DFT results

## bare Ru(0001) slab, reaction TiCl4 → TiCl3* + Cl* at a full inhibitor layer of butanethiol (bound by BuSH → C4H9S* + ½ H2; 5.7 per nm²), less one molecule per cell,, lateral cell area 1.57 nm², under 10 Pa of gas
transition-state theory on rev-vdW-DF2//r2SCAN+rVV10 results
remark: not checked against measurements; each molecule is taken to wait as the bound ion; from a constrained structure, not a true saddle; the adsorbed precursor is ionized, so this holds only at about one per cell; the inhibitors move aside, over an unknown barrier; the product can fall back, so it assumes a further step that takes 1 s; the top may be a constrained point on the way into the layer; with estimated vibrations
log10(net TOF / s⁻¹) at 150 °C, without competing reactions: -5.3
log10(net TOF / s⁻¹) at 250 °C, without competing reactions: -6.7
log10(net TOF / s⁻¹) at 350 °C, without competing reactions: -7.6

## Si(100)-2×1:Cl, with a single Cl on every dimer atom, reaction HfCl4 → HfCl4 (which only trades Cl with the surface, and is left with no bond to it), lateral cell area 1.18 nm², under 10 Pa of gas
transition-state theory on r2SCAN+rVV10 results
remark: this method missed its lab check on sticking probabilities; a product has no bond to the surface, and might desorb; the product can fall back, so it assumes a further step that takes 1 s
log10(net TOF / s⁻¹) at 150 °C, without competing reactions: -9.4
log10(net TOF / s⁻¹) at 250 °C, without competing reactions: -9.9
log10(net TOF / s⁻¹) at 350 °C, without competing reactions: -10.3
log10(net TOF / s⁻¹) at 450 °C, without competing reactions: -10.5

## a-SiO₂ with a surface OH coverage of 4.1 per nm², reaction Ru(dmbd)(CO)3 → Ru(dmbd)(CO)2* + CO (Ru(dmbd)(CO)3 = tricarbonyl(2,3-dimethylbutadiene)ruthenium) at a full inhibitor layer of trimethoxy(propyl)silane (bound by Si(nPr)(OMe)3 + H* → SiC5H13O2* + CH4O; 2.8 per nm²), lateral cell area 1.45 nm², under 10 Pa of gas
transition-state theory on optB88-vdW//r2SCAN+rVV10 results
remark: not checked against measurements; from a constrained structure, not a true saddle; one patch of a glass that a learned potential made; the final products' energy is unknown; the slab has a lower form; with estimated vibrations
log10(net TOF / s⁻¹) at 150 °C, without competing reactions: -54.1
log10(net TOF / s⁻¹) at 250 °C, without competing reactions: -44.5
log10(net TOF / s⁻¹) at 350 °C, without competing reactions: -37.9

## bare Pt(111), reaction aniline → C6H6N* + H* (by C-H scission), 1.07 nm² cell, gas at 10 Pa
transition-state theory on rev-vdW-DF2//r2SCAN+rVV10 results
remark: this method missed its lab check on sticking probabilities; assumes that the H is carried off; its electronic state is in doubt; with estimated vibrations
log10(net TOF / s⁻¹) at 150 °C, without competing reactions: -3.1
log10(net TOF / s⁻¹) at 250 °C, without competing reactions: -0.1
log10(net TOF / s⁻¹) at 350 °C, without competing reactions: 1.9
log10(net TOF / s⁻¹) at 450 °C, without competing reactions: 2.7

## bare Cu(111) slab, reaction HfCl4 → HfCl3* + Cl* at a full inhibitor layer of (dimethylamino)dimethyl(octyl)silane (bound by SiMe2(nOct)(NMe2) → SiC12H28N* + ½ H2; 1.3 per nm²), lateral cell area 1.48 nm², under 10 Pa of gas
transition-state theory on optB88-vdW//r2SCAN+rVV10 results
remark: not checked against measurements; from a constrained structure, not a true saddle; the inhibitors move aside, over an unknown barrier; the product can fall back, so it assumes a further step that takes 1 s; the top may be a constrained point on the way into the layer; with estimated vibrations
log10(net TOF / s⁻¹) at 150 °C, without competing reactions: -6.6
log10(net TOF / s⁻¹) at 250 °C, without competing reactions: -7.6
log10(net TOF / s⁻¹) at 350 °C, without competing reactions: -8.3

## bare Mo(110), reaction Mo(CO)6 → Mo(CO)5* + CO* at a full inhibitor layer of CF3COOH (bound by CF3COOH → C2OF3* + O* + ½ H2; 3.9 per nm²), 1.54 nm² cell, gas at 10 Pa
transition-state theory on r2SCAN+rVV10 results
remark: not checked against measurements; from a constrained structure, not a true saddle; the product can fall back, so it assumes a further step that takes 1 s; with estimated vibrations
log10(net TOF / s⁻¹) at 150 °C, without competing reactions: -14.5
log10(net TOF / s⁻¹) at 250 °C, without competing reactions: -14.7
log10(net TOF / s⁻¹) at 350 °C, without competing reactions: -14.7

## a-Si₃N₄ with 4.3 NH₂/nm² and 4.3 NH/nm², reaction N-H* + MoCl5 → N-MoCl4* + HCl at a full inhibitor layer of hexafluoroacetylacetone (enol) (bound by Hhfac + NH2* → C5HO2F6* + NH3; 1.7 per nm²), lateral cell area 1.16 nm², under 10 Pa of gas
transition-state theory on optB88-vdW//r2SCAN+rVV10 results
remark: not checked against measurements; its edge-sharing tetrahedra may be unusually reactive; one patch of a glass that a learned potential made; the slab has a lower form; with estimated vibrations
log10(net TOF / s⁻¹) at 250 °C, without competing reactions: -6.9
log10(net TOF / s⁻¹) at 400 °C, without competing reactions: -5.6
log10(net TOF / s⁻¹) at 550 °C, without competing reactions: -4.8

## a-TiO₂ with a surface OH coverage of 4.1 per nm², reaction Ru(tmm)(CO)3 → Ru(tmm)(CO)2* + CO (Ru(tmm)(CO)3 = tricarbonyl(trimethylenemethane)ruthenium) at a full inhibitor layer of aniline (bound by aniline + OH* → C6H6N* + H2O; 2.7 per nm²), less one molecule per cell,, lateral cell area 1.46 nm², under 10 Pa of gas
transition-state theory on HSE06-D3(BJ)//r2SCAN+rVV10 results
remark: not checked against measurements; an unconfirmed saddle; one patch of a glass that a learned potential made; with estimated vibrations
log10(net TOF / s⁻¹) at 150 °C, without competing reactions: -10.4
log10(net TOF / s⁻¹) at 250 °C, without competing reactions: -8.6
log10(net TOF / s⁻¹) at 350 °C, without competing reactions: -7.3